Calculated properties

When the MAX-phase Cr2GeC(0001) surface is calculated with DFT (PBEsol), the work function is 4.99 eV.

We ran r2SCAN meta-GGA on trigonal scandium indium nitride Sc2InN3 (space group P-3m1) and found that its volume is 11.8 Å³ per atom.